First-principles data

| Formula | Symmetry | Method | Equilibrium volume V_0 from ML force field relaxation only (no DFT relaxation) [Å3/atom] | Formation energy from a machine-learning potential on its own relaxed structure without DFT relaxation [eV atom⁻¹] | Energy relative to competing phases from a machine-learning potential, on a geometry optimized with the potential but not with DFT [meV/atom] | experiment |
|---|---|---|---|---|---|---|
| BaMn₂OS₂ | P4/mmm, tetragonal | a learned potential, on a structure that the potential relaxed and DFT didn't | 19.10 | -1.814 | 76 | - |
| Ba2CoRuO6 | P-3m1 | a learned potential, on a structure that the potential relaxed and DFT didn't | 13.60 | -2.057 | 17 | - |
| K2Cu3O4 | C2/m | a learned potential, on a structure that the potential relaxed and DFT didn't | 15.69 | -1.012 | 42 | - |
| SrCoN | Cmcm, orthorhombic | a learned potential, on a structure that the potential relaxed and DFT didn't | 18.61 | -0.468 | 27 | - |
| Na₂AlBO₄ | Pc, monoclinic | a learned potential, on a structure that the potential relaxed and DFT didn't | 10.31 | -2.699 | 48 | - |
| Cs₃W₂O₃F₉ | Cm, monoclinic | a learned potential, on a structure that the potential relaxed and DFT didn't | 20.56 | -2.795 | -4 | - |
| RbCrTi₃O₈ | P-3m1, trigonal | a learned potential, on a structure that the potential relaxed and DFT didn't | 15.59 | -2.899 | 86 | - |
| CaBe2B2O6 | C2 | a learned potential, on a structure that the potential relaxed and DFT didn't | 8.26 | -2.970 | 128 | - |
| Zn2Si2BN5 | P21 | a learned potential, on a structure that the potential relaxed and DFT didn't | 9.22 | -0.900 | 137 | - |
| CoAlSi | Pnma | a learned potential, on a structure that the potential relaxed and DFT didn't | 13.18 | -0.428 | 22 | - |
| MnFeO₄H₂ | Fdd2, orthorhombic | a learned potential, on a structure that the potential relaxed and DFT didn't | 8.17 | -1.596 | 23 | - |
| SmMgNS | P4/mmm, tetragonal | a learned potential, on a structure that the potential relaxed and DFT didn't | 16.51 | -1.655 | 47 | - |
| NaRhTiO₄ | Cmc2₁, orthorhombic | a learned potential, on a structure that the potential relaxed and DFT didn't | 10.36 | -2.131 | 46 | - |
| BaCoN | Cmcm, orthorhombic | a learned potential, on a structure that the potential relaxed and DFT didn't | 20.87 | -0.440 | 28 | - |
| TlAgF₆ | P-1, triclinic | a learned potential, on a structure that the potential relaxed and DFT didn't | 14.69 | -1.349 | 36 | - |
| K2SmCd6 | P6/mmm | a learned potential, on a structure that the potential relaxed and DFT didn't | 27.01 | -0.072 | 115 | - |
| La₃NS₃ | Cmcm, orthorhombic | a learned potential, on a structure that the potential relaxed and DFT didn't | 23.88 | -2.246 | 49 | - |
| Sm₄Mg₁₄Ni₃Cd₃ | Pm, monoclinic | a learned potential, on a structure that the potential relaxed and DFT didn't | 22.22 | -0.151 | 31 | - |
| NaCoSbO4 | P21/m | a learned potential, on a structure that the potential relaxed and DFT didn't | 12.41 | -1.585 | 127 | - |
| Cs₂Tl₂Al₃F₁₃ | P2/m, monoclinic | a learned potential, on a structure that the potential relaxed and DFT didn't | 16.65 | -3.339 | 27 | - |
| K3Be3BP4 | P63/mmc | a learned potential, on a structure that the potential relaxed and DFT didn't | 21.16 | -0.444 | 106 | - |
| CsNaMnI₄ | I222, orthorhombic | a learned potential, on a structure that the potential relaxed and DFT didn't | 44.23 | -1.292 | 48 | - |
| TlPdTa2O8 | Immm | a learned potential, on a structure that the potential relaxed and DFT didn't | 12.26 | -1.993 | 114 | - |
| ScAl2 | Cmcm | a learned potential, on a structure that the potential relaxed and DFT didn't | 18.37 | -0.333 | 163 | ScAl2 (Fd-3m): formation enthalpy -141.6 kJ/mol (reaction calorimetry) |
| SiB₁₂S | R3m, rhombohedral | a learned potential, on a structure that the potential relaxed and DFT didn't | 8.82 | -0.215 | -63 | - |
| BeB2O4 | P21 | a learned potential, on a structure that the potential relaxed and DFT didn't | 11.49 | -2.703 | 128 | - |
| Na₃PO₄ | P6₃mc, hexagonal | a learned potential, on a structure that the potential relaxed and DFT didn't | 13.50 | -2.444 | 34 | Na3PO4 (tetragonal, P-421c): formation enthalpy -1916.9 kJ/mol (298 K) |
| Lu5Cr3O12 | P21/c | a learned potential, on a structure that the potential relaxed and DFT didn't | 11.12 | -3.351 | 55 | - |
| CsKZrF₆ | F-43m, cubic | a learned potential, on a structure that the potential relaxed and DFT didn't | 21.52 | -3.626 | 36 | - |
| Cs₁₄Cu₁₁O₁₃ | C2, monoclinic | a learned potential, on a structure that the potential relaxed and DFT didn't | 26.59 | -1.109 | 44 | - |
| Li₆CuSn | Fm-3m, cubic | a learned potential, on a structure that the potential relaxed and DFT didn't | 16.96 | -0.150 | 109 | - |
| Li₂Mn₂O₅ | P-1, triclinic | a learned potential, on a structure that the potential relaxed and DFT didn't | 9.01 | -2.055 | 55 | - |